{"formula": "bare (110) face of molybdenum", "case": "trimethylgallium adsorbed on a full inhibitor layer of (dimethylamino)trimethylsilane (bound by SiMe3(NMe2) → SiC5H14N* + ½ H2; 2.0 per nm²), in-plane cell area 1.54 nm²", "xc": "rev-vdW-DF2//r²SCAN+rVV10", "remark": "not checked against measurements; it binds more strongly between the inhibitors", "E_ads of the molecule (negative = bound) [eV]": -0.35}